formula & space group & case & method & remark & result \\
\hline
MoMgO$_{4}$ & C2/c & conduction-band electrons & HSE06 + SOC & - & maximum power factor divided by relaxation time at 300 K 6.5 ×10¹⁰ W/(m K² s); maximum power factor divided by relaxation time at 600 K 15 ×10¹⁰ W/(m K² s); maximum power factor divided by relaxation time at 900 K 20 ×10¹⁰ W/(m K² s) \\
Hf2ZrNi4Bi4 & I-42m & electrons & r²SCAN + SOC & The undoped crystal's own electrons and holes change the coefficient by 10 μV/K or more up to 10¹⁸ per cm³ at 600 K and up to 10¹⁹ at 900 K, and the second set's often at heavier doping and lower temperature too. Those values hang on the gap, and on giving electrons and holes the same relaxation time. HSE06 gives these bands a gap of 0.63 eV & maximum power factor divided by relaxation time at 300 K 12 ×10¹⁰ W/(m K² s); maximum power factor divided by relaxation time at 600 K 42 ×10¹⁰ W/(m K² s); maximum power factor divided by relaxation time at 900 K 71 ×10¹⁰ W/(m K² s) \\
BeZnTe$_{2}$ & Pmn2$_{1}$ & conduction-band electrons & HSE06 + SOC & - & maximum power factor divided by relaxation time at 300 K 23 ×10¹⁰ W/(m K² s); maximum power factor divided by relaxation time at 600 K 66 ×10¹⁰ W/(m K² s); maximum power factor divided by relaxation time at 900 K 110 ×10¹⁰ W/(m K² s) \\
Ga$_{2}$Li$_{2}$GeS$_{6}$ & Fdd2 & conduction-band electrons & r²SCAN + SOC & - & maximum power factor divided by relaxation time at 300 K 8.2 ×10¹⁰ W/(m K² s); maximum power factor divided by relaxation time at 600 K 12 ×10¹⁰ W/(m K² s); maximum power factor divided by relaxation time at 900 K 12 ×10¹⁰ W/(m K² s) \\
orpiment (As$_{2}$S$_{3}$) & - & hole transport & HSE06 + SOC & - & maximum power factor divided by relaxation time at 300 K 8.6 ×10¹⁰ W/(m K² s); maximum power factor divided by relaxation time at 600 K 20 ×10¹⁰ W/(m K² s); maximum power factor divided by relaxation time at 900 K 28 ×10¹⁰ W/(m K² s) \\
Ag$_{3}$PSe$_{4}$ & I$\bar{4}$2m & conduction-band electrons & r²SCAN + SOC & The undoped crystal's own electrons and holes change the coefficient by 10 μV/K or more up to 10¹⁸ per cm³ at 900 K, and the second set's often at heavier doping and lower temperature too. Those values hang on the gap, and on giving electrons and holes the same relaxation time. r2SCAN usually makes a gap too narrow. HSE06 gives these bands a gap of 1.29 eV & maximum power factor per unit relaxation time (PF/τ) for Seebeck magnitudes ≥ 100 μV/K at 600 K 3.5 ×10¹⁰ W/(m K² s) \\
Sb$_{2}$Te$_{2}$Se & R3m & hole transport & HSE06 + SOC & - & maximum power factor divided by relaxation time at 300 K 17 ×10¹⁰ W/(m K² s); maximum power factor divided by relaxation time at 600 K 38 ×10¹⁰ W/(m K² s); maximum power factor divided by relaxation time at 900 K 61 ×10¹⁰ W/(m K² s) \\
AgSrTeF & P4/nmm & hole transport & HSE06 + SOC & - & maximum power factor per unit relaxation time (PF/τ) for Seebeck magnitudes ≥ 100 μV/K at 300 K 5.4 ×10¹⁰ W/(m K² s); maximum power factor per unit relaxation time (PF/τ) for Seebeck magnitudes ≥ 100 μV/K at 600 K 16 ×10¹⁰ W/(m K² s) \\